Co7W [Fm-3m, no. 225], -1% biaxial strain in the (001) plane by DFT-PBEsol -> mass density 11.47 g cm⁻³, nearest-neighbor distance averaged over all atoms 2.461 angstrom, distance from tungsten to the closest atom in its first coordination shell 2.461 angstrom, maximum first-shell bond length around tungsten 2.490 angstrom, perpendicular strain ε⊥ along the (001) normal 1.290 %
Co3Fe4Ni [I4/mmm, no. 139] by DFT-PBEsol -> mass density 8.677 g cm⁻³, nearest-neighbor distance averaged over all atoms 2.418 angstrom, unit cell dimension a 3.969 angstrom, c-axis length 11.15 angstrom, average nearest-neighbor distance at the 12-coordinate Ni site 2.551 angstrom
TiO2 [P6222], started as P3221 by DFT (r2SCAN) -> mass density 2.233 g cm⁻³, nearest-neighbor distance averaged over all atoms 1.812 angstrom, unit cell dimension a 5.720 angstrom, c-axis length 6.286 angstrom, shortest distance between titanium and a neighbouring atom 1.812 angstrom [observed: TiO2 (tetragonal 4/mmm): density 4250 kg/m³ (single crystal)]
Ag2CdGeSSe3 [P1, no. 1] by hybrid DFT (HSE06) -> mass density 5.398 g cm⁻³, nearest-neighbor distance averaged over all atoms 2.426 angstrom, unit cell dimension a 7.315 angstrom, lattice constant b 7.352 angstrom, c-axis length 8.244 angstrom
V5Pd [P4/mmm] by DFT (r2SCAN) -> mass density 7.375 g cm⁻³, nearest-neighbor distance averaged over all atoms 2.563 angstrom, unit cell dimension a 3.001 angstrom, c-axis length 9.031 angstrom, average nearest-neighbor distance at the 14-coordinate V site 2.764 angstrom
As2C6Cl2S4 [P21/c, no. 14] by r2SCAN+D3(BJ) -> mass density 2.425 g cm⁻³, nearest-neighbor distance averaged over all atoms 1.660 angstrom, unit cell dimension a 3.498 angstrom, lattice constant b 8.342 angstrom, c-axis length 20.04 angstrom, β angle of the conventional unit cell 99.61 degrees
CdZnPbSe4 [I-4] by hybrid DFT (HSE06) -> mass density 5.831 g cm⁻³, nearest-neighbor distance averaged over all atoms 2.530 angstrom, unit cell dimension a 5.917 angstrom, c-axis length 11.40 angstrom, average nearest-neighbor distance at the 4-coordinate Pb site 2.635 angstrom
GaBN2 [C2/m] by r2SCAN+rVV10 -> mass density 4.042 g cm⁻³, nearest-neighbor distance averaged over all atoms 1.540 angstrom, unit cell dimension a 13.38 angstrom, lattice constant b 2.768 angstrom, c-axis length 5.056 angstrom, β angle of the conventional unit cell 107.8 degrees
W3Se5Te [Cm] by rev-vdW-DF2 -> mass density 9.186 g cm⁻³, nearest-neighbor distance averaged over all atoms 2.565 angstrom, unit cell dimension a 13.51 angstrom, lattice constant b 3.345 angstrom, c-axis length 10.23 angstrom, β angle of the conventional unit cell 122.9 degrees
C7H5BrSe2 [P21, no. 4] by r2SCAN+D3(BJ) -> mass density 2.549 g cm⁻³, nearest-neighbor distance averaged over all atoms 1.326 angstrom, unit cell dimension a 4.013 angstrom, lattice constant b 7.889 angstrom, c-axis length 13.46 angstrom, β angle of the conventional unit cell 90.54 degrees
B20 MnSi [P213] by DFT (r2SCAN) -> mass density 5.827 g cm⁻³, nearest-neighbor distance averaged over all atoms 2.321 angstrom, unit cell dimension a 4.557 angstrom, average nearest-neighbor distance at the 13-coordinate Mn site 2.607 angstrom [observed: density 5.9 g/cm³ (cubic), a = 4.6 Å (cubic B20)]
MnO8Sc2Te [Cmmm, no. 65], spins alternating (001) planes by DFT (r2SCAN) -> mass density 4.918 g cm⁻³, nearest-neighbor distance averaged over all atoms 1.926 angstrom
HI2K [R-3m, no. 166] by hybrid DFT (HSE06) -> mass density 2.586 g cm⁻³, nearest-neighbor distance averaged over all atoms 2.326 angstrom, unit cell dimension a 5.542 angstrom, c-axis length 21.29 angstrom, mean distance between the I site and its first-shell neighbors 1.903 angstrom
AuCuS [Cmcm, no. 63] by DFT (r2SCAN) -> mass density 8.731 g cm⁻³, nearest-neighbor distance averaged over all atoms 2.313 angstrom, unit cell dimension a 3.940 angstrom, lattice constant b 6.995 angstrom, c-axis length 8.075 angstrom, average nearest-neighbor distance at the 2-coordinate Au site 2.349 angstrom
Cs2F6FeRb [I4/m, no. 87], spins alternating (101) planes by DFT-PBEsol -> mass density 4.478 g cm⁻³, nearest-neighbor distance averaged over all atoms 2.247 angstrom
Ti2TeSe [P-6m2] by DFT (r2SCAN) -> mass density 6.537 g cm⁻³, nearest-neighbor distance averaged over all atoms 2.660 angstrom, unit cell dimension a 3.557 angstrom, c-axis length 7.009 angstrom, average nearest-neighbor distance at the 6-coordinate Ti site 2.701 angstrom
N5Ti4 [C2/m, no. 12] by DFT (r2SCAN) -> mass density 4.670 g cm⁻³, nearest-neighbor distance averaged over all atoms 1.989 angstrom, unit cell dimension a 9.908 angstrom, lattice constant b 2.962 angstrom, c-axis length 7.426 angstrom, β angle of the conventional unit cell 121.4 degrees
Nb2RhCo3 [R-3m] by DFT (r2SCAN) -> mass density 9.780 g cm⁻³, nearest-neighbor distance averaged over all atoms 2.523 angstrom, unit cell dimension a 4.754 angstrom, c-axis length 12.12 angstrom, average nearest-neighbor distance at the 6-coordinate Rh site 2.441 angstrom
AlCa2Ga3Zn4 [C222, no. 21] by DFT-PBEsol -> mass density 5.200 g cm⁻³, nearest-neighbor distance averaged over all atoms 2.622 angstrom, lattice constant b 11.19 angstrom, average nearest-neighbor distance at the 8-coordinate Ga site 2.723 angstrom
GaNb2Si [P63/mmc, no. 194] by DFT (r2SCAN) -> mass density 6.686 g cm⁻³, nearest-neighbor distance averaged over all atoms 2.553 angstrom, unit cell dimension a 3.542 angstrom, average nearest-neighbor distance at the 6-coordinate Nb site 2.614 angstrom
AgSi2Zr [P4/nmm, no. 129] by DFT (r2SCAN) -> mass density 6.233 g cm⁻³, nearest-neighbor distance averaged over all atoms 2.703 angstrom, unit cell dimension a 3.786 angstrom, c-axis length 9.487 angstrom, average nearest-neighbor distance at the 8-coordinate Zr site 2.805 angstrom
Al3NbRu4 [I4/mmm, no. 139] by DFT (r2SCAN) -> mass density 8.620 g cm⁻³, nearest-neighbor distance averaged over all atoms 2.614 angstrom, unit cell dimension a 6.046 angstrom, c-axis length 12.19 angstrom
GeSSe3W [Pm, no. 6] by r2SCAN+rVV10 -> mass density 6.522 g cm⁻³, nearest-neighbor distance averaged over all atoms 2.415 angstrom, unit cell dimension a 5.888 angstrom, lattice constant b 3.488 angstrom, c-axis length 6.517 angstrom, β angle of the conventional unit cell 91.53 degrees
Hg4MgSe2Te3 [R3m, no. 160] by DFT (r2SCAN) -> mass density 6.923 g cm⁻³, nearest-neighbor distance averaged over all atoms 2.746 angstrom, unit cell dimension a 4.534 angstrom, c-axis length 55.27 angstrom, average nearest-neighbor distance at the 4-coordinate Hg site 2.772 angstrom
PbCdTeSe [P4/mmm] by DFT (r2SCAN) -> mass density 7.482 g cm⁻³, nearest-neighbor distance averaged over all atoms 2.999 angstrom, unit cell dimension a 4.412 angstrom, c-axis length 5.998 angstrom, average nearest-neighbor distance at the 6-coordinate Pb site 3.080 angstrom
C20H28Se4 [P-1, no. 2] by HSE06+D3 -> mass density 1.864 g cm⁻³, nearest-neighbor distance averaged over all atoms 1.198 angstrom, unit cell dimension a 5.997 angstrom, lattice constant b 6.736 angstrom, c-axis length 13.39 angstrom, average nearest-neighbor distance at the 2-coordinate Se site 1.889 angstrom
As2SnSr2 [Immm, no. 71] by DFT (r2SCAN) -> mass density 5.285 g cm⁻³, nearest-neighbor distance averaged over all atoms 2.959 angstrom, unit cell dimension a 4.461 angstrom, lattice constant b 6.727 angstrom, c-axis length 9.293 angstrom, average nearest-neighbor distance at the 9-coordinate As site 3.161 angstrom
ScSbLa2O6 [R3] by DFT (r2SCAN) -> mass density 6.228 g cm⁻³, nearest-neighbor distance averaged over all atoms 2.161 angstrom, unit cell dimension a 6.032 angstrom, c-axis length 27.44 angstrom, average nearest-neighbor distance at the 6-coordinate La site 2.486 angstrom
boron monosulfide (BS) [P-3m1, no. 164] by r2SCAN+D3(BJ) -> mass density 2.583 g cm⁻³, nearest-neighbor distance averaged over all atoms 1.820 angstrom, unit cell dimension a 3.044 angstrom, average nearest-neighbor distance at the 3-coordinate S site 1.944 angstrom
Au4Sc3 [I4/mmm, no. 139] by DFT (r2SCAN) -> mass density 11.27 g cm⁻³, nearest-neighbor distance averaged over all atoms 2.812 angstrom, unit cell dimension a 3.583 angstrom, mean distance between the Au site and its first-shell neighbors 3.041 angstrom
AgCrNi2 [F222, no. 22] by DFT-PBEsol -> mass density 9.202 g cm⁻³, nearest-neighbor distance averaged over all atoms 2.570 angstrom, unit cell dimension a 5.140 angstrom, lattice constant b 5.148 angstrom, c-axis length 7.563 angstrom, average nearest-neighbor distance at the 12-coordinate Ag site 2.606 angstrom
Ag3Ni [I4/mmm, no. 139] by DFT (r2SCAN) -> mass density 10.23 g cm⁻³, unit cell dimension a 3.984 angstrom, c-axis length 7.822 angstrom